{"formula": "AgCu", "sg": "P21/m", "case": "(001) surface, 17.9 Å film", "xc": "GAM", "calculated bandgap [eV]": 0.00}
{"formula": "B2LaNRh2", "sg": "I4/mmm", "case": "(1 0 0) surface, 3.9 Å thick film", "xc": "PBEsol", "work function [eV]": 4.06}
{"formula": "CuGaMn", "case": "thin film exposing the (11-20) face, approx. thickness 8 Å, Ag instead of the outermost Cu", "xc": "PBEsol+DMFT", "largest persistent d-electron local moment in the paramagnet [Bohr magnetons]": 3.369, "maximum short-time (τ = 0) d-shell moment [Bohr magnetons]": 3.544}
{"formula": "AgAl4Ca2Ga3", "sg": "C222", "case": "mercury substitutional on gallium (4-fold site), 1 out of 9", "xc": "r2SCAN+SOC", "ΔE_sub [eV]": 0.17}